DFT results

According to r²SCAN, ordered Na₀.₅Li₀.₅In₀.₅Ga₀.₅S₂ (P1) (remark: doubtful) has a harmonic average of the effective mass of holes over crystal directions of 1.660 m_e. According to TASK, AlO (Imm2) has a harmonic average of the effective mass of holes over crystal directions of 1.215 m_e. According to LDA, C5H5Cl3Zr (P21/m) (at 1.5 GPa) has a harmonic average of the effective mass of holes over crystal directions of 3.768 m_e. According to AK13, ordered Mg₀.₄Cd₀.₄Zn₀.₂Te (Imm2) has a harmonic average of the effective mass of holes over crystal directions of 0.481 m_e and a 50th-percentile optical transition energy of 5.840 eV. According to mBJ, rocksaline MgWN₂ ((0001)-plane biaxial strain: +2%) has a harmonic average of the effective mass of holes over crystal directions of 0.396 m_e. According to TASK, Rb₃AlF₆ (I4/mmm) (remark: doubtful) has a harmonic average of the effective mass of holes over crystal directions of 8.506 m_e. According to r2SCAN+D3(BJ), ordered Si₀.₇₅Ge₀.₂₅O₂ (I4̄2m) has a harmonic average of the effective mass of holes over crystal directions of 2.504 m_e. According to LDA, Xe (Fm3̄m) (under 4 GPa) has a harmonic average of the effective mass of holes over crystal directions of 0.791 m_e. At the TASK level, LiHfRhGe (F4̄3m) shows a harmonic average of the effective mass of holes over crystal directions of 0.482 m_e. At the PBEsol level, ThSeF₂ (Pmmn) shows a harmonic average of the effective mass of holes over crystal directions of 0.486 m_e, a shear modulus (VRH average) of 44.87 GPa, a VRH Young's modulus of 119.1 GPa, an isotropic Poisson ratio (VRH) of 0.328 and a longitudinal wave speed cL in a polycrystal of 4.520 km/s. According to LDA, SbSe₂ (C2/m) has a harmonic average of the effective mass of holes over crystal directions of 0.224 m_e. According to r2SCAN+D3(BJ), AlGaS₂Se (Cmc2₁) has a harmonic average of the effective mass of holes over crystal directions of 0.827 m_e. According to PBEsol, CdBe₃Se₂Te₂ (R3m) has a harmonic average of the effective mass of holes over crystal directions of 0.302 m_e. According to TPSS, CaPbTe₂ (P4/mmm) (remark: doubtful) has a harmonic average of the effective mass of holes over crystal directions of 0.147 m_e. According to PBEsol, K2TlPO4 (Imm2) (+1.5% biaxial strain in the (001) plane) (remark: doubtful) has a harmonic average of the effective mass of holes over crystal directions of 1.392 m_e. According to r2SCAN+D3(BJ), AgCN (R3m) ((112̄0)-plane biaxial strain: -1%) (remark: doubtful: it relaxed to a cell whose proportions differ from the given one's by over 8%) has a harmonic average of the effective mass of holes over crystal directions of 1.334 m_e, an E(ε) − E(0) of 2.627 meV/atom and a mean in-plane stress (negative in compression) of -2.431 GPa. According to PBEsol+U, delafossite ScCuO2 (R-3m) (+3% biaxial strain in the (0001) plane) (remark: doubtful) has a harmonic average of the effective mass of holes over crystal directions of 1.936 m_e. At the r2SCAN+D3(BJ) level, C4H10Se (P1) (+0.5% biaxial strain in the (010) plane) shows a harmonic average of the effective mass of holes over crystal directions of 3.944 m_e. According to AK13, Cd₂Al₂S₂Se₃ (P3̄m1) (keeping the Mg₂Al₂S₂Se₃ lattice) has a harmonic average of the effective mass of holes over crystal directions of 0.590 m_e. At the rVV10 level, AgH₄C₂N₃Se₂ (P2₁/c) shows a harmonic average of the effective mass of holes over crystal directions of 1.084 m_e. At the LDA level, Ba₂PbS₃ (P3̄m1) (remark: doubtful) shows a harmonic average of the effective mass of holes over crystal directions of 0.770 m_e. According to WC, SnHgZn2S4 (I-42m) (-2% biaxial strain in the (001) plane) has a harmonic average of the effective mass of holes over crystal directions of 1.431 m_e. According to r2SCAN+D4, C₁₂H₁₈Cd₂Cl₄N₆Se₂ (P1̄) (remark: doubtful) has a harmonic average of the effective mass of holes over crystal directions of 2.967 m_e. According to rev-vdW-DF2, TiN₂O₆F₂ (P3̄m1) (remark: doubtful) has a harmonic average of the effective mass of holes over crystal directions of 2.267 m_e. At the r²SCAN level, Cd4SSe2Te (I-42m) shows a harmonic average of the effective mass of holes over crystal directions of 0.263 m_e, a shear modulus (VRH average) of 15.39 GPa, a VRH Young's modulus of 41.93 GPa, a single-crystal elastic constant C11 of 62.57 GPa and a single-crystal elastic constant C12 of 44.95 GPa. At the rVV10 level, C₆H₄F₄Br₂N₂ (P1̄) (remark: doubtful) shows a harmonic average of the effective mass of holes over crystal directions of 1.654 m_e. At the rVV10 level, C₆H₆N₂OSe₂ (P2₁) (remark: doubtful) shows a harmonic average of the effective mass of holes over crystal directions of 2.290 m_e. At the HSE06 level, SrNiSO₆ (P312) (remark: doubtful) shows a harmonic average of the effective mass of holes over crystal directions of 3.802 m_e. According to r²SCAN, rutile SnO2 (P42/mnm) (-2.25% biaxial strain in the (100) plane) has a harmonic average of the effective mass of holes over crystal directions of 1.615 m_e, an E(ε) − E(0) of 11.56 meV/atom and a mean in-plane stress (negative in compression) of -6.482 GPa. At the LDA level, NaC9H7O7 (P-1) (-1.5% uniaxial strain along [001], other dimensions held) (remark: doubtful) shows a harmonic average of the effective mass of holes over crystal directions of 2.691 m_e. At the HSE06 level, BaPbHgO₂Cl₂ (Cm) (keeping the BaPbHgO₂Br₂ lattice) (remark: doubtful) shows a harmonic average of the effective mass of holes over crystal directions of 2.176 m_e. At the r²SCAN level, SrHfP2O8 (P-3m1) shows a harmonic average of the effective mass of holes over crystal directions of 2.163 m_e.